Computed values

Q: What does r2SCAN+rVV10 give for TlAgTe in #87?
A: The B$_{0}$ is 27 GPa.

Q: What does r²SCAN give for Ag$_{5}$Al in #189?
A: The B$_{0}$ is 108 GPa.

Task: estimate the r²SCAN result for HfNb$_{4}$Sb$_{4}$ in #87.
Answer: B$_{0}$ 100 GPa

Task: estimate the r²SCAN result for Au$_{2}$Bi$_{3}$ in #194.
Answer: B$_{0}$ 76 GPa

Q: What does r2SCAN+rVV10 give for hexagonal BaCoO$_{3}$?
A: The B$_{0}$ is 108 GPa.

Q: What does r2SCAN+rVV10 give for (H$_{3}$O)$_{4}$HfNbF$_{12}$ in #2?
A: The B$_{0}$ is 17 GPa.

Task: estimate the r²SCAN result for Y$_{2}$Ga$_{3}$Si in #25.
Answer: B$_{0}$ 88 GPa

Task: estimate the r²SCAN result for Mg2MnWO6 (magnesium manganese tungsten oxide) in P-1.
Answer: B$_{0}$ 141 GPa

Q: What does r²SCAN give for CeCoSi in #129?
A: The B$_{0}$ is 72 GPa.

Q: What does r2SCAN+rVV10 give for Cu$_{2}$BeSnTe$_{4}$ in #31?
A: The B$_{0}$ is 56 GPa.

Q: What does r²SCAN give for Pd6CuSb in C2/m?
A: The B$_{0}$ is 171 GPa.

Task: estimate the r2SCAN+U result for LiMn$_{2}$F$_{7}$ in #15.
Answer: B$_{0}$ 46 GPa

Task: estimate the r2SCAN+rVV10 result for Cu$_{2}$SiTe$_{2}$S in #44.
Answer: B$_{0}$ 69 GPa

Q: What does r²SCAN give for Ag$_{2}$MgSiSe$_{4}$ in #7?
A: The B$_{0}$ is 51 GPa.

Q: What does r2SCAN+rVV10 give for Cs2Li2HfSe4 in C222?
A: The B$_{0}$ is 19 GPa.

Task: estimate the r2SCAN+rVV10 result for ordered GaSb$_{0.75}$As$_{0.25}$ in #121.
Answer: B$_{0}$ 60 GPa